First-principles data

SevenNet-l3i5 (machine-learned potential) gives monoclinic PdNiGe2 [No. 11] (+3% equibiaxial strain in (001)) an atomic volume of 15.4 Å3/atom.
GGA-PBEsol gives tetragonal TiWO5 [No. 107] (remark: doubtful: it includes the strain energy of another functional's geometry) an E_f of -2.40 eV per atom.
GGA-PBE predicts that In5Ga2P4As3 [R3m] (+2% biaxial strain in the (11-20) plane) has a c-axis length of 73.64 Å, a crystal density of 4.684 g/cm³, an average distance from each atom to its closest neighbor of 2.568 Å, a shortest Ga–neighbor distance in the first coordination shell of 2.518 Å, a longest Ga–X distance (X = first-shell neighbor) of 2.573 Å and an out-of-plane strain normal to (11-20) of -1.221 %.
r²SCAN predicts that tetragonal In2AlAs3 [No. 119] (-1.2% equibiaxial strain in (110)) has a theoretical lowest direct band-gap energy E_dir of 0.812 eV.
GGA-PBEsol gives rhombohedral MgO2 [No. 166] an atomic volume of 10.0 Å3/atom.
MACE-MPA-0 (machine-learned potential) predicts that LiAg3Cl4 [C2/m] has a Hill-averaged shear modulus GH of 6.10 GPa and an E_VRH of 17.27 GPa.
GFN1-xTB (tight binding) predicts that hexagonal ZrWS4 [No. 187] (+1% equibiaxial strain in (0001)) (remark: doubtful: it relaxed to a cell whose proportions differ from the given one's by over 8%) has an atomic volume of 19.3 Å3/atom.
GGA-PBEsol predicts that monoclinic Mn5Fe5B4Si2 [No. 8] has a density of electronic states g(E) within roughly 0.4 eV on either side of the Fermi level of 0.832 states/eV per atom, a spin polarisation of the electronic states near the Fermi level of -4.82 % and a max. atomic spin moment ms of 1.887 Bohr magnetons.